Relaxed structures from a DFT study of the reaction F* + SiF3* → SiF4 (ligand's removal by a reducing agent's fragment; following SiF4 → SiF3* + F*; the grafted Si is bonded to three Ta of the surface) on bare Ta(110)

They can include metastable forms and reference structures, such as a clean host or a free molecule. Learned potentials proposed many of the starting structures, and made any amorphous part.

A slab (F4SiTa64), relaxed in r2SCAN+rVV10 with the first 32 atoms held:
69
Lattice="11.4097 0 0 -3.8032 10.7572 0 0 0 22.5" pbc="T T F"
Ta 0.951 1.345 6
Ta 3.803 1.345 6
Ta 6.656 1.345 6
Ta 9.508 1.345 6
Ta 0 4.034 6
Ta 2.852 4.034 6
Ta 5.705 4.034 6
Ta 8.557 4.034 6
Ta -0.951 6.723 6
Ta 1.902 6.723 6
Ta 4.754 6.723 6
Ta 7.606 6.723 6
Ta -1.902 9.412 6
Ta 0.951 9.412 6
Ta 3.803 9.412 6
Ta 6.656 9.412 6
Ta 0 0 8.329
Ta 2.852 0 8.329
Ta 5.705 0 8.329
Ta 8.557 0 8.329
Ta -0.951 2.689 8.329
Ta 1.902 2.689 8.329
Ta 4.754 2.689 8.329
Ta 7.606 2.689 8.329
Ta -1.902 5.379 8.329
Ta 0.951 5.379 8.329
Ta 3.803 5.379 8.329
Ta 6.656 5.379 8.329
Ta -2.852 8.068 8.329
Ta 0 8.068 8.329
Ta 2.852 8.068 8.329
Ta 5.705 8.068 8.329
Ta 0.947 1.346 10.631
Ta 6.667 1.339 10.635
Ta 9.506 1.34 10.628
Ta -0.008 4.031 10.643
Ta 2.844 4.042 10.647
Ta 5.705 4.029 10.648
Ta 8.564 4.023 10.634
Ta -0.951 6.702 10.644
Ta -1.899 9.413 10.644
Ta 0.969 9.415 10.636
Ta 6.669 9.403 10.648
Ta 3.806 1.346 10.651
Ta 1.903 6.733 10.7
Ta 4.769 6.718 10.654
Ta 7.619 6.712 10.65
Ta 3.812 9.412 10.674
Ta 5.651 0.019 12.839
Ta 3.864 5.347 12.835
Ta 2.817 0.022 12.894
Ta 8.57 0.016 12.923
Ta 1.899 2.681 12.863
Ta 4.756 2.691 12.891
Ta 7.602 2.662 12.892
Ta 10.43 2.671 12.862
Ta 6.712 5.334 12.899
Ta -1.878 5.353 12.89
Ta 5.811 7.988 12.888
Ta -2.837 8.054 12.895
Ta 0.004 8.072 12.904
Ta -3.767 10.749 12.861
Ta 0.897 5.344 13.012
Ta 2.878 8.112 13.094
F 4.528 9.079 14.286
Si 0.988 7.291 15.125
F 1.218 5.625 15.267
F 2.635 7.643 15.308
F 0.47 7.634 16.58

A slab (F4SiTa64), relaxed in r2SCAN+rVV10 with the first 32 atoms held:
69
Lattice="11.4097 0 0 -3.8032 10.7572 0 0 0 22.5" pbc="T T F"
Ta 0.951 1.345 6
Ta 3.803 1.345 6
Ta 6.656 1.345 6
Ta 9.508 1.345 6
Ta 0 4.034 6
Ta 2.852 4.034 6
Ta 5.705 4.034 6
Ta 8.557 4.034 6
Ta -0.951 6.723 6
Ta 1.902 6.723 6
Ta 4.754 6.723 6
Ta 7.606 6.723 6
Ta -1.902 9.412 6
Ta 0.951 9.412 6
Ta 3.803 9.412 6
Ta 6.656 9.412 6
Ta 0 0 8.329
Ta 2.852 0 8.329
Ta 5.705 0 8.329
Ta 8.557 0 8.329
Ta -0.951 2.689 8.329
Ta 1.902 2.689 8.329
Ta 4.754 2.689 8.329
Ta 7.606 2.689 8.329
Ta -1.902 5.379 8.329
Ta 0.951 5.379 8.329
Ta 3.803 5.379 8.329
Ta 6.656 5.379 8.329
Ta -2.852 8.068 8.329
Ta 0 8.068 8.329
Ta 2.852 8.068 8.329
Ta 5.705 8.068 8.329
Ta 0.946 1.348 10.633
Ta 3.808 1.341 10.643
Ta 6.661 1.34 10.64
Ta 9.507 1.341 10.626
Ta 0.003 4.036 10.626
Ta 2.851 4.029 10.637
Ta -0.945 6.72 10.64
Ta -1.896 9.41 10.643
Ta 6.66 9.415 10.637
Ta 5.707 4.03 10.66
Ta 8.559 4.033 10.651
Ta 1.918 6.707 10.654
Ta 4.761 6.719 10.692
Ta 7.61 6.722 10.659
Ta 0.957 9.408 10.67
Ta 3.824 9.402 10.654
Ta 2.784 0.048 12.855
Ta 5.711 0.008 12.923
Ta 11.39 0.015 12.873
Ta 4.765 2.64 12.878
Ta 1.881 2.703 12.873
Ta 7.613 2.656 12.879
Ta 10.455 2.692 12.867
Ta 6.746 5.315 12.868
Ta -1.868 5.385 12.878
Ta 0.974 5.363 12.869
Ta -2.803 8.074 12.878
Ta -0.006 8.059 12.923
Ta 4.776 10.74 12.869
Ta 3.781 5.307 13.009
Ta 2.954 7.996 12.959
Ta 5.764 8.112 13.009
F 1.425 9.076 14.255
Si 4.08 7.197 15.122
F 4.289 5.538 15.273
F 5.712 7.558 15.273
F 3.54 7.576 16.56

A slab (F4SiTa64), relaxed in r2SCAN+rVV10 with the first 32 atoms held:
69
Lattice="11.4097 0 0 -3.8032 10.7572 0 0 0 22.5" pbc="T T F"
Ta 0.951 1.345 6
Ta 3.803 1.345 6
Ta 6.656 1.345 6
Ta 9.508 1.345 6
Ta 0 4.034 6
Ta 2.852 4.034 6
Ta 5.705 4.034 6
Ta 8.557 4.034 6
Ta -0.951 6.723 6
Ta 1.902 6.723 6
Ta 4.754 6.723 6
Ta 7.606 6.723 6
Ta -1.902 9.412 6
Ta 0.951 9.412 6
Ta 3.803 9.412 6
Ta 6.656 9.412 6
Ta 0 0 8.329
Ta 2.852 0 8.329
Ta 5.705 0 8.329
Ta 8.557 0 8.329
Ta -0.951 2.689 8.329
Ta 1.902 2.689 8.329
Ta 4.754 2.689 8.329
Ta 7.606 2.689 8.329
Ta -1.902 5.379 8.329
Ta 0.951 5.379 8.329
Ta 3.803 5.379 8.329
Ta 6.656 5.379 8.329
Ta -2.852 8.068 8.329
Ta 0 8.068 8.329
Ta 2.852 8.068 8.329
Ta 5.705 8.068 8.329
Ta 3.808 1.346 10.637
Ta 6.654 1.342 10.636
Ta 0.949 1.355 10.636
Ta 9.515 1.352 10.636
Ta 0.002 4.039 10.625
Ta 2.855 4.03 10.638
Ta 5.708 4.028 10.639
Ta -0.944 6.725 10.641
Ta 1.92 6.71 10.633
Ta 4.761 6.712 10.638
Ta 3.811 9.384 10.646
Ta 8.557 4.034 10.661
Ta 7.612 6.726 10.659
Ta -1.903 9.408 10.658
Ta 0.957 9.408 10.681
Ta 6.652 9.416 10.699
Ta 2.82 0.044 12.823
Ta 5.712 0.021 12.945
Ta 1.874 2.698 12.878
Ta 4.747 2.67 12.89
Ta 7.561 2.664 12.883
Ta 10.45 2.702 12.872
Ta 6.697 5.335 12.871
Ta -1.862 5.399 12.887
Ta 0.982 5.364 12.861
Ta 3.844 5.366 12.884
Ta -2.773 8.036 12.873
Ta 0.015 8.028 12.939
Ta 2.924 7.998 12.896
Ta 4.778 10.741 12.884
Ta 0.015 0.1 13.022
Ta 5.663 7.985 13.021
F 1.511 9.047 14.266
Si 5.831 9.983 15.091
F 6.097 8.318 15.241
F 7.472 10.362 15.249
F 5.319 10.319 16.55

A slab (F4SiTa64), relaxed in r2SCAN+rVV10 with the first 32 atoms held:
69
Lattice="11.4097 0 0 -3.8032 10.7572 0 0 0 22.5" pbc="T T F"
Ta 0.951 1.345 6
Ta 3.803 1.345 6
Ta 6.656 1.345 6
Ta 9.508 1.345 6
Ta 0 4.034 6
Ta 2.852 4.034 6
Ta 5.705 4.034 6
Ta 8.557 4.034 6
Ta -0.951 6.723 6
Ta 1.902 6.723 6
Ta 4.754 6.723 6
Ta 7.606 6.723 6
Ta -1.902 9.412 6
Ta 0.951 9.412 6
Ta 3.803 9.412 6
Ta 6.656 9.412 6
Ta 0 0 8.329
Ta 2.852 0 8.329
Ta 5.705 0 8.329
Ta 8.557 0 8.329
Ta -0.951 2.689 8.329
Ta 1.902 2.689 8.329
Ta 4.754 2.689 8.329
Ta 7.606 2.689 8.329
Ta -1.902 5.379 8.329
Ta 0.951 5.379 8.329
Ta 3.803 5.379 8.329
Ta 6.656 5.379 8.329
Ta -2.852 8.068 8.329
Ta 0 8.068 8.329
Ta 2.852 8.068 8.329
Ta 5.705 8.068 8.329
Ta 0.944 1.344 10.638
Ta 6.661 1.348 10.632
Ta 9.507 1.341 10.635
Ta 3.808 1.36 10.638
Ta -0.003 4.034 10.643
Ta 2.849 4.041 10.643
Ta 5.714 4.031 10.637
Ta 8.562 4.029 10.634
Ta -0.949 6.717 10.634
Ta 1.904 6.726 10.648
Ta 4.77 6.717 10.642
Ta 7.623 6.712 10.638
Ta -1.896 9.394 10.648
Ta 0.954 9.416 10.698
Ta 3.801 9.409 10.691
Ta 6.667 9.399 10.657
Ta 0.006 0.005 12.87
Ta 2.867 0.011 12.902
Ta 8.595 0.004 12.93
Ta 1.863 2.7 12.874
Ta 4.736 2.707 12.886
Ta 7.606 2.667 12.874
Ta 10.441 2.668 12.879
Ta -1.874 5.364 12.873
Ta 0.973 5.379 12.867
Ta 3.836 5.373 12.863
Ta 6.698 5.354 12.893
Ta -2.823 8.041 12.894
Ta 2.89 8.008 12.934
Ta 5.798 7.984 12.889
Ta 5.685 0.131 12.982
Ta -0.029 8.009 13.01
F 4.328 9.036 14.245
Si 0.201 10.001 15.077
F 1.883 10.265 15.175
F 0.366 8.333 15.255
F -0.229 10.41 16.543
